At the LDA level, Se2 Zr1 (Pca21) (remark: doubtful: it includes the strain energy of another functional's geometry) shows a formation energy of -1.2 eV/atom. At the PBE level, layered perovskite Sr2MoO4 shows a formation energy of -2.6 eV/atom. According to r2SCAN, Ca2 O6 Ru1 Ta1 (I4/m) (remark: doubtful: it includes the strain energy of another functional's geometry) has a formation energy of -2.7 eV/atom. According to MACE-MPA-0 (machine-learned potential), ordered ZnS0.75Te0.25 (P3m1) has a formation energy of -0.7 eV/atom. According to PET-OMat-S (machine-learned potential), Co1 Fe3 (P4/mmm) has a formation energy of 0.0 eV/atom. According to MACE-MPA-0 (machine-learned potential), Br1 K1 P1 Sc1 (R3m) has a formation energy of -1.3 eV/atom. According to SevenNet-l3i5+D3(BJ) (machine-learned potential), ordered MoS1.75Se0.25 (P3m1) has a formation energy of -1.0 eV/atom. At the rSCAN level, Cd1 Ni1 Pt2 (C2/m) (remark: doubtful: it includes the strain energy of another functional's geometry) shows a formation energy of -0.1 eV/atom. According to PET-OMat-S (machine-learned potential), Hg1 S6 Zn5 (Pm) has a formation energy of -0.7 eV/atom. According to PBE, Ca1 N1 P1 Ti1 (R3m) has a formation energy of -1.1 eV/atom. According to LDA, Ga4TeSe2S (P3m1) (remark: doubtful: it includes the strain energy of another functional's geometry) has a formation energy of -0.5 eV/atom. According to LDA, Pb2TiBiO6 (Fm-3m) has a formation energy of -1.9 eV/atom. At the PET-OMat-S (machine-learned potential) level, Au1 Bi1 Se2 (R-3m) shows a formation energy of -0.1 eV/atom. At the PET-OMat-S (machine-learned potential) level, WNb2 (P-3m1) shows a formation energy of 0.0 eV/atom. According to PBE, a nanosheet of ordered W0.5Mo0.5Te2 (remark: doubtful: it includes the strain energy of another functional's geometry) has a formation energy of -0.2 eV/atom. According to MACE-MPA-0 (machine-learned potential), ordered Sn0.5Si0.5O2 (P-6m2) has a formation energy of -2.1 eV/atom. At the PBEsol level, ordered Zr0.5Ti0.5Si2 (P2/c) shows a formation energy of -0.6 eV/atom. At the PBEsol level, Ge7 Pb3 (R3m) shows a formation energy of 0.2 eV/atom. According to LDA, N3 Nb1 Ti2 (Pmmn) (remark: doubtful: it includes the strain energy of another functional's geometry) has a formation energy of -1.9 eV/atom. According to PBE+D3(BJ), AuInSSe (P3m1) has a formation energy of -0.2 eV/atom. According to PBEsol, Nb1 O10 P1 Ta2 (Pmm2) has a formation energy of -2.4 eV/atom. At the LDA level, Ag2 Sr1 Zn2 (I4/mmm) shows a formation energy of -0.2 eV/atom. At the optB88-vdW level, ordered Sn0.875Si0.125C (P3m1) shows a formation energy of 1.1 eV/atom. At the LDA level, ordered Cd0.5Zn0.5S (P3m1) shows a formation energy of -0.8 eV/atom. According to PBE, ordered Sc0.5In0.5N (R-3m) has a formation energy of -0.8 eV/atom. According to vdW-DF-cx, Se1 Te1 W1 (P-3m1) has a formation energy of -0.2 eV/atom. At the PET-MAD-S 1.6 (machine-learned potential) level, C2 Si1 Ta1 (P63mc) shows a formation energy of 0.0 eV/atom. At the WC level, Te8 W1 Zr1 (P422) shows a formation energy of -0.2 eV/atom. According to r2SCAN, Ba2 O6 Sn1 Zr1 (P4/mmm) has a formation energy of -3.1 eV/atom. According to SevenNet-l3i5 (machine-learned potential), Cu2 O4 Si1 (I-42m) (remark: not the ground state) has a formation energy of -1.4 eV/atom. At the r2SCAN level, In1 P1 (R-3m) (remark: doubtful: it includes the strain energy of another functional's geometry) shows a formation energy of -0.3 eV/atom. When In1 P1 (F-43m) is measured, the formation enthalpy is -88.7 kJ/mol (298 K). According to LDA, ordered AcZn0.5Hg0.5 (Fm-3m) has a formation energy of -0.4 eV/atom.